Computed values

* near-interface Si dangling bond with two O and one Si back-bonds at SiO2 on Si(110), 1.4 Å into the amorphous SiO2 from interface 1, total charge -1, reaction: Si-H → H in one of that atom's back bonds: HISS (remark: one path at one site in one model; the bonds that change differ from those named; the same calculation in HSE06 missed its lab check) energy of the transition state relative to the neutral passivated site alone and an electron at the conduction edge of Si 3.11 eV